At the r2SCAN with HSE06 band edges level, interstitial As in rhombohedral barium titanium oxide (remark: a lower state may be missing; the host's gap is unsure) shows a transition level (+3/+1) above E$_{v}$ of 3.06 eV, a transition level (+3/+1) below E$_{c}$ of 0.90 eV, a transition level (+1/−1) above E$_{v}$ of 3.19 eV and a transition level (+1/−1) below E$_{c}$ of 0.77 eV.
According to transition-state theory on RPBE//r2SCAN+rVV10, the etch step (*O)2SiF2 + HF(g) + MeOH(g) → (*O)SiF3 + *OH + CH3OH(g) (HF breaking the Si-O back bond, with MeOH as the proton's relay; once the site has reacted with 1 HF) on OH-functionalized amorphous SiO$_{2}$ at 4.1 OH/nm² (cleavage of the 1.61 Å bond of the Si initially coordinated by F at 1.57 and 1.58 Å and O at 1.60 and 1.61 Å, cell area 1.45 nm²) (remark: r2SCAN+rVV10 missed its lab check on barriers; a higher saddle may lie on the way; one patch of a glass that a learned potential made; one site of one small amorphous model; the products lie above the transition state; the surface is metastable, as it has a lower form) has a log10 of the elementary-step rate constant in s⁻¹ from the adsorbed state at T = 25 °C of 0.2, a log10 of the elementary-step rate constant in s⁻¹ from the adsorbed state at T = 250 °C of 5.1 and a log10 of the elementary-step rate constant in s⁻¹ from the adsorbed state at T = 600 °C of 7.6.
At the LAK on r2SCAN geometries level, an O atom (neighbours Zn at 1.87 Å (which has 3 O), In at 2.17 Å (6 O), In at 2.20 Å (5 O), In at 2.25 Å (5 O); 2.56 Å from the defect) at an O vacancy (charge +2; the missing O was bonded to 2 In, 1 Ga and 1 Zn; nearest metals In at 2.4 Å, In at 2.5 Å, Zn at 2.6 Å, Ga at 2.8 Å and Zn at 2.9 Å) in amorphous In-Ga-Zn oxide (In:Ga:Zn = 2:1:3) (remark: such values missed their lab check; a learned potential made the glass; the sign means little, as η is near 1) shows a ¹⁷O QCC (C_Q) of -1.80 MHz and a η (EFG) of 0.99.
At the HSE level, the complex formed by a F atom occupying an O lattice site and an O-site vacancy in monoclinic ordered Hf$_{0.5}$Zr$_{0.5}$O$_{2}$ in Pc, monoclinic (polar orthorhombic phase, Hf and Zr in alternate (001) planes, charge 0, spin 1/2, on the O site with 2 Hf and 1 Zr at a mean 2.11 Å and the O site with 2 Hf and 2 Zr at a mean 2.19 Å, about C1 symmetry, nucleus: Hf with 5 O at 2.09 to 2.22 Å and 1 F at 2.19 Å, 3.21 Å from the atom with the most spin) (remark: hardly checked against measurements for such a metal; the orbital term is left out, and may be large; the isotropic part lacks core polarization) shows a Hf-177 isotropic HFCC of -22.1 MHz and an axial part (A∥ − A$_{iso}$)/2 of the ¹⁷⁷Hf hyperfine tensor of 5.46 MHz.